Q: What does r²SCAN on HSE06 geometries give for Zr on C's site in C (Fd-3m) (charge -1, spin 1/2, about D2d symmetry, nucleus: C with 4 C at 1.53 to 1.55 Å, 4.38 Å from the atom with the most spin, mean of 8 alike)?
A: The net spin on the atom (in its Voronoi cell) is 0.002 electrons.

Task: estimate the CCSD(T)//ωB97X-D3(BJ) result for the gas-phase ion-pair formation e⁻ + GeMe3(OSiH3) → GeMe3⁺ + SiH3O⁻ + e⁻ (remark: not checked against measurements).
Answer: thermochemical threshold energy at 0 K 8.02 eV

Q: What does HSE06 on r²SCAN geometries give for an O atom (bonded to 2 In and 1 Ga; 2.48 Å from the defect) at an O vacancy (charge +2; the missing O was bonded to 4 In; nearest metals In at 2.3 Å, In at 2.3 Å, In at 2.5 Å, In at 2.7 Å and Ga at 3.8 Å) in amorphous InGaO_x (In/Ga = 2/1) (remark: such values missed their lab check; a learned potential made the glass)?
A: The quadrupole coupling C_Q of ¹⁷O is 5.47 MHz.

Task: estimate the ωB97M-V/C-PCM//B3LYP-D4 result for the combined attack of H₃PO₄ and H₃O⁺ on Si(OH)₃–OB(OH)₂ with Si–O bond rupture in water (molecular model of borosilicate glass) (3 further explicit waters, etchant at 1 mol/L, its parts already together, associative path) (remark: this method missed its lab check).
Answer: Gibbs energy barrier at 25 °C (largest rise from the reactants or any minimum reached first) 79.1 kJ/mol and log10 of the Eyring rate per bond in s⁻¹ (25 °C, 1 mol/L of preassociated etchant) -1.1

Q: What does r²SCAN+rVV10 give for an In dangling bond with two P and one O back bonds near the interface between Al₂O₃ and In-terminated InP(001) (0.5 Å into the InP from interface 1, the upper cation-terminated (001) face of InP against Al2O3, total charge 0, reaction: In• + HCl → In-Cl + H) (remark: one path at one site in one model; the released atom ends up bonded, not free; a higher saddle may be missing; not checked against measurements)?
A: The energy of the transition state relative to the neutral dangling bond alone and HCl in the gas is 0.12 eV.

Q: What does DFT-r2SCAN give for a free-standing (100) slab, 1.34 nm thick, of TaC (tantalum(IV) carbide) (Fm3̄m) (6 atomic layers, 300 K, current along [011], by projection on atomic spheres)?
A: The share of the ballistic conductance (layer 1 from the top, Ta/C) is 15.6 %, the share of the ballistic conductance (layer 2 from the top, Ta/C) is 18.9 % and the share of the ballistic conductance (layer 3 from the top, Ta/C) is 15.5 %.

Q: What does r²SCAN+rVV10 give for 2H-stacked MoTe₂ (P63/mmc) in which ruthenium substitutes for 4.17% of the molybdenum atoms (impurity density 5.4×10²⁰ cm⁻³) (bulk layered crystal, periodic array of neutral dopants, at the undoped r2SCAN+rVV10 lattice, site symmetry mm2) (remark: not checked against measurements; another form is close in energy, and other methods may prefer it)?
A: The lattice strain along c if the cell were freed is -0.118 %, the lattice strain perpendicular to c if the cell were freed is 0.100 %, the linear lattice strain per dopant density is 0.51 Å³ and the calculated change in the band gap from the dopants' lattice strain alone is -0.009 eV.

Q: What does DFT-PBEsol give for polar Pca2₁ Hf₀.₅Zr₀.₅O₂ with cation-site fractions of 6.25% Y and 6.25% Ta ((001) film at +2% biaxial strain, one quasi-random Hf14Zr14Y2Ta2O64 cell, lowest unconstrained path found for polarization reversal in 32 formula units) (remark: not checked against measurements; the path passes a structure below both polar states; its saddle is one of uniform reversal)?
A: The switching barrier is 9.9 meV per formula unit.

Q: What does HSE06-D3(BJ)//r²SCAN+rVV10 give for a neutral Te atom on Si's site in clean Si(001)-2×1, with its top layer of Sb (2.36 nm² cell) (remark: r2SCAN+rVV10 missed its lab check; includes a rearrangement of the surface; its electronic state is in doubt)?
A: The segregation energy from the ninth atomic layer to the third atomic layer (under a dimer row) (negative if favourable) is -0.38 eV and the segregation energy from the ninth atomic layer to the fourth atomic layer (between the dimer rows) (negative if favourable) is -0.26 eV.

Task: estimate the rev-vdW-DF2 result for atomic Ni adlayer on Al-terminated Ni₂Al₃(101̄1) (1.21 nm² cell) (remark: not checked against measurements).
Answer: mean formation energy per adsorbate (0.8 per nm², against Ni(s)) -0.06 eV, mean formation energy per adsorbate (4.1 per nm², against Ni(s)) -0.19 eV, mean formation energy per adsorbate (6.6 per nm², against Ni(s)) -0.16 eV, mean formation energy per adsorbate (8.3 per nm², against Ni(s)) -0.16 eV, mean formation energy per adsorbate (10.8 per nm², against Ni(s)) -0.15 eV and mean formation energy per adsorbate (12.4 per nm², against Ni(s)) -0.15 eV

Q: What does r²SCAN+rVV10 on rev-vdW-DF2 geometries give for an ordered monolayer of the phosphonic acid C4H11O3P (R-PO(OH)2 → RPO3H* + H*, R = butyl, H* on a surface anion) on unpassivated (010) face of β-Ga₂O₃ (remark: not checked against measurements; the uncoated surface has a lower, rebuilt form; a small difference, which magnifies errors; at one density or more, protons moved, so the layer isn't quite the equation's product; at one density or more, includes a rearrangement of the surface)?
A: The reaction energy per added molecule (on going from 1.46 to 2.91 per nm², negative if favourable) is -4.0 eV and the reaction energy per added molecule (on going from 2.91 to 4.37 per nm², negative if favourable) is -2.7 eV.

Task: estimate the DFT-HSE06 result for amorphous indium gallium oxide (3:1 In:Ga) with one O replaced by F (at an O site originally bonded to Ga at 1.81 Å, Ga at 1.99 Å, In at 2.10 Å) (remark: a learned potential made the glass; not checked against measurements; one site in one model).
Answer: Fermi level, counted upwards from the conduction band minimum, at which the ion takes two electrons and parts into a neutral O vacancy and a distant ion (charge +1) 0.80 eV

Q: What does r²SCAN+rVV10 give for the etch step (*Ge)Ge(OH)3 + HCl(g) → *GeH + GeCl(OH)3(g) (HCl breaking the last Ge-Ge back bond) on H-terminated Ge(111) (one H per surface Ge atom) (1.25 nm² cell)?
A: The length of the new Ge-H bond in the product is 1.54 Å.

Q: What does r²SCAN ΔSCF give for an In atom (neighbours O at 2.10, 2.20, 2.23, 2.24 and 2.41 Å; H at 1.80 Å; nearest metal Zn at 3.09 Å; 1.8 Å from the defect) at an O vacancy with one H 3.4 Å away (charge -1; as H on metal; the missing O was bonded to 3 In and 1 Ga; the metals nearest to the vacant site are Ga at 1.5 Å, Zn at 1.9 Å, Ga at 2.2 Å, Zn at 3.2 Å and Ga at 3.3 Å) in amorphous InGaZnO4 (remark: not checked against measurements; a learned potential made the glass; metals trap two of the electrons, and in HSE06 such forms are almost never as stable as charge +1; without the cell's charged background, about 0.2 eV higher per unit of positive charge)?
A: The core-level In 3d binding-energy shift (relative to its element's mean in the defect-free film) is -0.29 eV.

Q: What does LAK on r²SCAN geometries give for an O atom (bonded to 1 In, 1 Ga and 2 Zn at 1.87 to 2.21 Å) in amorphous 2:1:3 indium-gallium-zinc oxide (defect-free, quenched sample 4) (remark: such values missed their lab check; a learned potential made the glass)?
A: The quadrupole coupling C_Q of ¹⁷O is -2.30 MHz.

Task: estimate the HSE06 on r²SCAN geometries result for H_i at the 30° Sb-core Shockley partial in AlSb (aluminium antimonide) (F4̄3m) (Burgers vector 1/6⟨112⟩, line along ⟨110⟩, glide plane (111), core structure: glide set, with its core atoms paired along the line, one defect per 17.5 Å of line) (remark: the same calculation in r2SCAN missed its lab check in Si; the core shifts or is rebuilt, so it depends on the defects' spacing; includes the potential of a charged line, which depends on the cell).
Answer: binding energy to the dislocation (positive if they attract, charge -1) 0.89 eV and binding energy to the dislocation (positive if they attract, charge +1) 0.05 eV

Task: estimate the r²SCAN+rVV10 result for a short-circuited TaN(111)/Hf₀.₅Zr₀.₅O₂(001)/TaN(111) capacitor with a polar Pca2_1 film and Ta-terminated electrodes (8 cation planes thick, ordered alloy, rock-salt TaN strained to fit the film, abrupt single-domain model, polarization counted from cubic fluorite, with 1/2 F added for each outermost cation at its top interface, polarized toward the top interface, planes counted from the interface that the polarization points away from) (remark: not checked against measurements; an electrode reconstructed).
Answer: out-of-plane polar cation-anion offset in cation plane 2 0.26 Å, out-of-plane polar cation-anion offset in cation plane 3 0.27 Å, out-of-plane polar cation-anion offset in cation plane 4 0.28 Å, out-of-plane polar cation-anion offset in cation plane 5 0.28 Å, out-of-plane polar cation-anion offset in cation plane 6 0.28 Å and out-of-plane polar cation-anion offset in cation plane 7 0.27 Å

Task: estimate the LAK on r²SCAN geometries result for an O atom (bonded to 3 In and 1 Ga; 3.95 Å from the defect) at interstitial H (charge -1; as a hydroxyl; nearest metals In at 2.6 Å, In at 2.6 Å, In at 2.7 Å, Ga at 3.1 Å and In at 3.1 Å) in amorphous 4:1:1 indium-gallium-zinc oxide (remark: such values missed their lab check; a learned potential made the glass; metals trap two of the electrons, and in HSE06 such forms are almost never as stable as charge +1; includes a lasting rearrangement of the glass).
Answer: quadrupole coupling C_Q of ¹⁷O -2.86 MHz

Task: estimate the HSE06 ΔSCF on r²SCAN+rVV10 geometries result for a C atom (in C4H12NOSi; bonded to N and 3 C) of the adsorbed product of the step O-SiH2(NHtBu)* + OH → O-SiH(NHtBu)(OH)* + H (earlier: SiH2(NHtBu)2 binds at O-H and loses NHtBu as tBuNH2) on (101) face of alpha-cristobalite SiO₂ carrying 4.9 hydroxyls per square nanometre as single silanols (coverage 0.61 per nm²) (remark: not checked against measurements; the product may have lower forms).
Answer: core-level C 1s binding-energy shift (relative to C bonded to N and 3 C in gaseous SiH2(NHtBu)2) 0.23 eV

Q: What does r²SCAN+rVV10 on rescaled rev-vdW-DF2 geometries give for C diffusion into the stepped Ru(101̄5) surface (1.0 C atoms/nm², from its most stable site up to 2.15 Å deep to that 2.15 to 4.3 Å deep) (remark: not checked against measurements; not the effective barrier, as the route passes a lower minimum that would trap the atom)?
A: The energy of the saddle point relative to the starting site (without zero-point energy) is 2.46 eV.

Q: What does DD-PBE0 on HSE06 geometries give for Cr on Zr's site in monoclinic ZrO2 (P21/c) (charge 0, spin 1, about C1 symmetry, nucleus: O with 1 Cr at 1.88 Å and 2 Zr at 2.08 Å, 1.88 Å from the atom with the most spin)?
A: The isotropic ¹⁷O hyperfine coupling a is 1.02 MHz, the axial ¹⁷O hyperfine coupling b (A∥ = a + 2b) is 3.92 MHz, the quadrupole coupling eQVzz/h of ¹⁷O is -3.45 MHz and the net spin on the atom (in its Voronoi cell) is 0.021 electrons.

Q: What does r²SCAN on HSE06 geometries give for C on N's site next to a vacancy of B in BN (F-43m) (charge -1, spin 1/2, about Cs symmetry, nucleus: C with 3 B at 1.56 Å, part of the defect, 2.75 Å from the atom with the most spin)?
A: The net spin on the atom (in its Voronoi cell) is -0.003 electrons.

Q: What does RPBE give for Ge at the Rh/TiN coincidence phase boundary with (111) planes facing each other and Ti-terminated TiN (one solute atom per 1.00 nm², matched at 16:13 surface cells, rotated by 13.9°, TiN strained by -0.4% and -0.4%) (remark: not checked against measurements; an idealized interface, with no sites tried inside the TiN)?
A: The segregation energy from a substitutional site in bulk Rh (negative if bound) (most stable site) is -0.10 eV.

Q: What does RPBE on r²SCAN geometries give for an K atom occupying an Zr site in amorphous ZrB₂ (mean over sites) (remark: not checked against measurements; a learned potential made the glass; only 2 sites gave a value; sites were chosen for an easy hop of the host's atom)?
A: The barrier to hop into a neighbouring Zr vacancy is 0.33 eV and the activation energy of the vacancy hop relative to Zr's own (barrier difference less binding) is -1.83 eV.